First-principles data

When Tb2Au2Sn (P4/mbm) is calculated with DFT-PBE, the volume is 24.0 Å³ per atom.

We ran r2SCAN+rVV10 on Nd2BeSb4 (P-4m2) (remark: 4f moments left out) and found that its net magnetic moment is 0.00 μB per atom.

We ran r2SCAN+rVV10 on NaAgIn2Se4 (I-4) and found that its net magnetic moment is 0.00 μB per atom.

We ran DFT-r2SCAN on Ti4MnGa3 (I4/mcm) (spin-restricted) and found that its calculated band gap is 0.00 eV.

When AcCuSn (I41md) is calculated with DFT-r2SCAN, the shear modulus is 27 GPa and the Young's modulus is 72 GPa.

We ran DFT-r2SCAN on Mn3Al4Si2 (I4/mmm) and found that its volume is 12.6 Å³ per atom.

When Ba3InTe4I (I4/mcm) is calculated with DFT-r2SCAN, the formation energy is -1.63 eV per atom.

When LiMnTaO4 (Imma) is calculated with r2SCAN+U, the lesser of the donor's d share of the valence edge and the acceptor's d share of the conduction edge is 44 %.